First-principles data

## Al5Ga [P-3m1], substitutional In impurity at the Ga site (InGa), 1 in 4
r²SCAN results
lattice parameter a: 2.864 angstrom
c: 13.90 angstrom
mean dopant–neighbour distance over the 12 closest atoms: 2.907 angstrom
volumetric strain based on volume per atom: 2.435 %